Calculated properties

transition-state theory on rev-vdW-DF2//r2SCAN+rVV10 predicts that the etch step (*O)3Si(NH2) + H2O(g) → (*O)2Si(NH2)(OH) + *OH (H2O breaking the Si-O back bond) on α-cristobalite SiO$_{2}$(101) with 4.9 × 10¹⁴ NH$_{2}$ cm⁻² (1.63 nm² surface cell) (remark: r2SCAN+rVV10 missed its lab check on barriers; the surface is metastable, as it has a lower form) has a log10(r/s⁻¹) for barrier crossing per vacant site from the gas at 1 Torr and 25 °C of -16.1, a log10(r/s⁻¹) for barrier crossing per vacant site from the gas at 1 Torr and 250 °C of -8.4, a log10(r/s⁻¹) for barrier crossing per vacant site from the gas at 1 Torr and 600 °C of -4.3, a log₁₀ of the surface reaction rate constant k (s⁻¹) from the adsorbed state at 25 °C of -13.2, a log₁₀ of the surface reaction rate constant k (s⁻¹) from the adsorbed state at 250 °C of -2.6 and a log₁₀ of the surface reaction rate constant k (s⁻¹) from the adsorbed state at 600 °C of 2.9. transition-state theory on r2SCAN+rVV10 predicts that the reaction N-Zr(C5H5)(NH2)2* + NH3 → N-Zr(NH2)3* + CpH (co-reactant's ligand exchange; following N-H* + ZrCp(NMe2)3 → N-Zr(C5H5)(NMe2)2* + HNMe2 and then N-Zr(C5H5)(NMe2)2* + NH3 → N-Zr(C5H5)(NH2)(NMe2)* + HNMe2 and then N-Zr(C5H5)(NH2)(NMe2)* + NH3 → N-Zr(C5H5)(NH2)2* + HNMe2; the grafted Zr is bonded to one NH of the surface) on β-Si$_{3}$N$_{4}$(0001) surface with 6.0 NH$_{2}$/nm² and 6.0 NH/nm² (1.50 nm² supercell) (remark: this method missed its lab check on barriers; a higher saddle may lie on the way) has a log10(r/s⁻¹) per free site from the gas at 1 Torr and 100 °C of -14.0, a log10(r/s⁻¹) per free site from the gas at 1 Torr and 200 °C of -10.4, a log10(r/s⁻¹) per free site from the gas at 1 Torr and 300 °C of -8.1, a log10(r/s⁻¹) per free site from the gas at 1 Torr and 400 °C of -6.4, a log10 k for the surface reaction of the adsorbed reactant (k in s⁻¹, 100 °C) of -11.4 and a log10 k for the surface reaction of the adsorbed reactant (k in s⁻¹, 200 °C) of -6.0. transition-state theory on HSE06-D3(BJ)//r2SCAN+rVV10 gives the etch step Br2(g) → Br (held as an anion, near the surface but with no covalent bond to it) + Br (on the site's own Ge and its neighbour Ge), with the surface's Ge-Ge (the named bond) parted (the first reaction of Br2 near the Ge-Ge chain bond of (*Ge)(*GeH)2GeBr) on Ge(110) covered by 1 ML H (one per top Ge atom) (1.36 nm² surface cell) (remark: r2SCAN+rVV10 missed its lab check on barriers; a lower path may exist; another bond may react more easily) a log10(rate/s⁻¹) per free site, from the gas at 1 Torr and 25 °C of -7.1, a log10(rate/s⁻¹) per free site, from the gas at 1 Torr and 250 °C of -3.2, a log10(rate/s⁻¹) per free site, from the gas at 1 Torr and 600 °C of -1.0, a log10 k (k in s⁻¹) at 25 °C, starting from the adsorbed state of -2.9, a log10 k (k in s⁻¹) at 250 °C, starting from the adsorbed state of 3.7 and a log10 k (k in s⁻¹) at 600 °C, starting from the adsorbed state of 7.2. transition-state theory on RPBE//r2SCAN+rVV10 predicts that the reaction P(SiH3)3(g) + Cl* → P(SiH3)2* + SiH3Cl(g) (exchange with a surface group; the two bonds swap partners) at a surface Si atom on 2×1-reconstructed silicon (001) surface passivated with chlorine (2.36 nm² supercell) (remark: not checked against measurements) has a log10(r/s⁻¹) per free site from the gas at 1 Torr and 400 °C of -24.0, a log10(r/s⁻¹) per free site from the gas at 1 Torr and 600 °C of -18.8, a log10(r/s⁻¹) per free site from the gas at 1 Torr and 800 °C of -15.4 and a log10(r/s⁻¹) per free site from the gas at 1 Torr and 1000 °C of -13.1. transition-state theory on HSE06-D3(BJ)//r2SCAN+rVV10 with a ωB97M-V cluster correction predicts that the etch step (*C)3CH + HF(g) → (*C)3CF + H2(g) (HF replacing H) on H-terminated diamond(111), one H per top-layer C atom (0.88 nm² surface cell) (remark: r2SCAN+rVV10 missed its lab check on barriers) has a log10(r/s⁻¹) for barrier crossing per vacant site from the gas at 1 Torr and 25 °C of -56.3, a log10(r/s⁻¹) for barrier crossing per vacant site from the gas at 1 Torr and 250 °C of -30.4, a log10(r/s⁻¹) for barrier crossing per vacant site from the gas at 1 Torr and 600 °C of -16.4 and a log₁₀ of the surface reaction rate constant k (s⁻¹) from the adsorbed state at 25 °C of -49.5. transition-state theory on RPBE//r2SCAN+rVV10 predicts that the ligand transfer F* + SnCl4 → Cl* + SnFCl3, which hands Cl to a top Zr atom (originally bonded to 6 F) on β-ZrF4(-111) (1.80 nm² cell) (remark: r2SCAN+rVV10 missed its lab check on barriers; a lower path may exist; the products lie above the transition state; the saddle may be that of another motion) has a log10(rate/s⁻¹) per free site, from the gas at 1 Torr and 150 °C of -14.5, a log10(rate/s⁻¹) per free site, from the gas at 1 Torr and 250 °C of -11.7 and a log10(rate/s⁻¹) per free site, from the gas at 1 Torr and 350 °C of -9.7. transition-state theory on r2SCAN+rVV10 predicts that the reaction NH3(g) + H* → NH2* + H2(g) (exchange with a surface group; the two bonds swap partners) at a surface Si atom on 4H-SiC(11-20):H surface (1.07 nm² supercell) (remark: not checked against measurements) has a log10(r/s⁻¹) per free site from the gas at 1 Torr and 1100 °C of -4.5, a log10(r/s⁻¹) per free site from the gas at 1 Torr and 1350 °C of -3.3 and a log10(r/s⁻¹) per free site from the gas at 1 Torr and 1600 °C of -2.3. transition-state theory on ωB97M-V//r2SCAN+rVV10 with a CCSD(T) cluster correction gives the reaction GeH4(g) + Cl* → GeH3* + HCl(g) (exchange with a surface group; the two bonds swap partners) at a surface Sn atom next to Ge on Ge(001)-2x1:Cl (2.56 nm² surface cell) (remark: not checked against measurements) a log10(rate/s⁻¹) per free site from the gas at 1 Torr, 300 °C of -10.1, a log10(rate/s⁻¹) per free site from the gas at 1 Torr, 400 °C of -8.1, a log10(rate/s⁻¹) per free site from the gas at 1 Torr, 500 °C of -6.6, a log10 k (s⁻¹) for barrier crossing from the adsorbed state, 300 °C of -1.9 and a log10 k (s⁻¹) for barrier crossing from the adsorbed state, 400 °C of 0.2. transition-state theory on RPBE//r2SCAN+rVV10 gives the ligand transfer F* + HBr → Br* + HF, which hands Br to a top Hf atom (originally bonded to 6 F) on amorphous HfF4 (1.39 nm² cell) (remark: r2SCAN+rVV10 missed its lab check on barriers; one site of one small amorphous model) a log10(rate/s⁻¹) per free site, from the gas at 1 Torr and 150 °C of -6.3, a log10(rate/s⁻¹) per free site, from the gas at 1 Torr and 250 °C of -4.7 and a log10(rate/s⁻¹) per free site, from the gas at 1 Torr and 350 °C of -3.5. transition-state theory on HSE06-D3(BJ)//r2SCAN+rVV10 predicts that the reaction NH3(g) → NH2* + H* (dissociative adsorption; NH2 goes to the Al atom and H to the As atom) at two bonded surface atoms (bare Al and bare As) on clean AlAs(110) slab (1.36 nm² supercell) (remark: r2SCAN+rVV10 missed its lab check on barriers) has a log10(r/s⁻¹) per free site from the gas at 1 Torr and 550 °C of 2.0, a log10(r/s⁻¹) per free site from the gas at 1 Torr and 700 °C of 2.2, a log10 k for the surface reaction of the adsorbed reactant (k in s⁻¹, 400 °C) of -0.2, a log10 k for the surface reaction of the adsorbed reactant (k in s⁻¹, 550 °C) of 2.3 and a log10 k for the surface reaction of the adsorbed reactant (k in s⁻¹, 700 °C) of 4.1. transition-state theory on r2SCAN+rVV10 gives the reaction O-H* + ZnMe2 → O-ZnMe* + CH4 (first ligand exchange) on hydroxylated α-Al$_{2}$O$_{3}$ (0001) with a bridging OH density of 15.3 nm⁻² (1.37 nm² supercell) (remark: this method missed its lab check on barriers) a log10(r/s⁻¹) per free site from the gas at 1 Torr and 100 °C of 2.3, a log10(r/s⁻¹) per free site from the gas at 1 Torr and 200 °C of 2.1, a log10(r/s⁻¹) per free site from the gas at 1 Torr and 300 °C of 2.0, a log10(r/s⁻¹) per free site from the gas at 1 Torr and 400 °C of 2.0, a log10 k for the surface reaction of the adsorbed reactant (k in s⁻¹, 100 °C) of 4.2 and a log10 k for the surface reaction of the adsorbed reactant (k in s⁻¹, 200 °C) of 6.0. transition-state theory on rev-vdW-DF2//r2SCAN+rVV10 gives the etch step (*GeH)(*Si)2Si(OH) + HBr(g) → (*GeH)(*Si)2SiBr + H2O(g) (HBr replacing OH) on Si$_{0.5}$Ge$_{0.5}$(100) fully covered by OH–Si–Ge–H dimers, with the adsorbates on alternating sides of the row (reacting Si initially bonded to O (1.66 Å), Si (2.35 Å), Si (2.36 Å) and Ge (2.47 Å), breaking the 1.66 Å bond, cell area 1.22 nm²) (remark: r2SCAN+rVV10 missed its lab check on barriers; one random arrangement of the alloy) a log10(r/s⁻¹) for barrier crossing per vacant site from the gas at 1 Torr and 25 °C of -1.7, a log10(r/s⁻¹) for barrier crossing per vacant site from the gas at 1 Torr and 250 °C of 0.0, a log10(r/s⁻¹) for barrier crossing per vacant site from the gas at 1 Torr and 600 °C of 1.0, a log₁₀ of the surface reaction rate constant k (s⁻¹) from the adsorbed state at 25 °C of 1.5, a log₁₀ of the surface reaction rate constant k (s⁻¹) from the adsorbed state at 250 °C of 6.3 and a log₁₀ of the surface reaction rate constant k (s⁻¹) from the adsorbed state at 600 °C of 8.8. transition-state theory on RPBE//r2SCAN+rVV10 gives the reaction O-Ti(NMe2)3* + H2O → O-Ti(NMe2)2(OH)* + HNMe2 (co-reactant's ligand exchange; following O-H* + Ti(NMe2)4 → O-Ti(NMe2)3* + HNMe2; the grafted Ti is bonded to two O and one OH of the surface) on (001) surface of monoclinic ZrO$_{2}$, hydroxylated with 7.5 bridging OH per nm² (1.07 nm² supercell) (remark: r2SCAN+rVV10 missed its lab check on barriers; a higher saddle may lie on the way; a lower path may exist; the barrier may be largely the molecule's release from another site) a log10(r/s⁻¹) per free site from the gas at 1 Torr and 100 °C of -16.5, a log10(r/s⁻¹) per free site from the gas at 1 Torr and 200 °C of -12.6, a log10(r/s⁻¹) per free site from the gas at 1 Torr and 300 °C of -10.0 and a log10(r/s⁻¹) per free site from the gas at 1 Torr and 400 °C of -8.1. transition-state theory on ωB97M-V//r2SCAN+rVV10 predicts that the reaction H2O(g) → OH* + H* (dissociative adsorption) at two atoms of one trimer (bare As and bare As) on clean (111)B surface of GaAs with 2×2 reconstruction (1.66 nm² surface cell) (remark: r2SCAN+rVV10 missed its lab check on barriers) has a log10(rate/s⁻¹) per free site from the gas at 1 Torr, 400 °C of -16.1, a log10(rate/s⁻¹) per free site from the gas at 1 Torr, 550 °C of -12.5, a log10(rate/s⁻¹) per free site from the gas at 1 Torr, 700 °C of -10.1 and a log10 k (s⁻¹) for barrier crossing from the adsorbed state, 400 °C of -8.9. transition-state theory on r2SCAN+rVV10 predicts that the ligand transfer F* + TiCl4 → Cl* + TiFCl3, which hands Cl to a top Al atom (originally bonded to 5 F) on amorphous AlF3 (1.39 nm² cell) (remark: this method missed its lab check on barriers; a lower path may exist; one site of one small amorphous model; the barrier may be largely the molecule's release from another site; the products lie above the transition state) has a log10(rate/s⁻¹) per free site, from the gas at 1 Torr and 150 °C of 1.0, a log10(rate/s⁻¹) per free site, from the gas at 1 Torr and 250 °C of 1.0, a log10(rate/s⁻¹) per free site, from the gas at 1 Torr and 350 °C of 1.0, a log10 k (k in s⁻¹) at 150 °C, starting from the adsorbed state of 3.3, a log10 k (k in s⁻¹) at 250 °C, starting from the adsorbed state of 5.0 and a log10 k (k in s⁻¹) at 350 °C, starting from the adsorbed state of 6.2. transition-state theory on r2SCAN+rVV10 predicts that the reaction GeH4(g) → GeH3* + H* (dissociative adsorption; GeH3 goes to the In atom and H to the P atom) at the two atoms of one dimer (bare In and bare P) on clean InP (001) 2×4 mixed-dimer structure (2.77 nm² supercell) (remark: this method missed its lab check on barriers) has a log10(r/s⁻¹) per free site from the gas at 1 Torr and 400 °C of -0.7, a log10(r/s⁻¹) per free site from the gas at 1 Torr and 550 °C of 0.3, a log10(r/s⁻¹) per free site from the gas at 1 Torr and 700 °C of 1.0, a log10 k for the surface reaction of the adsorbed reactant (k in s⁻¹, 400 °C) of 5.8, a log10 k for the surface reaction of the adsorbed reactant (k in s⁻¹, 550 °C) of 7.0 and a log10 k for the surface reaction of the adsorbed reactant (k in s⁻¹, 700 °C) of 7.9. transition-state theory on r2SCAN+rVV10 predicts that the etch step CH2F2(g) → CH2F (on 1 La and 1 O) + F (on 3 La), with the surface's La-O formed (CH2F2 breaking its C-F bond) on bare (0001) surface of hexagonal La$_{2}$O$_{3}$ (1.20 nm² surface cell) (remark: not checked against measurements; a lower path may exist) has a log10(r/s⁻¹) for barrier crossing per vacant site from the gas at 1 Torr and 25 °C of -25.9, a log10(r/s⁻¹) for barrier crossing per vacant site from the gas at 1 Torr and 250 °C of -13.8, a log10(r/s⁻¹) for barrier crossing per vacant site from the gas at 1 Torr and 600 °C of -7.2, a log₁₀ of the surface reaction rate constant k (s⁻¹) from the adsorbed state at 25 °C of -21.4, a log₁₀ of the surface reaction rate constant k (s⁻¹) from the adsorbed state at 250 °C of -6.7 and a log₁₀ of the surface reaction rate constant k (s⁻¹) from the adsorbed state at 600 °C of 1.2. transition-state theory on RPBE//r2SCAN+rVV10 predicts that the reaction N-H* + WF6 → N-WF5* + HF (first ligand exchange) on GaN(10-10) passivated with one NH$_{2}$ group per top-layer Ga and one H atom per top-layer N (0.99 nm² supercell) (remark: r2SCAN+rVV10 missed its lab check on barriers; other bonds change too) has a log10(r/s⁻¹) per free site from the gas at 1 Torr and 400 °C of -4.6.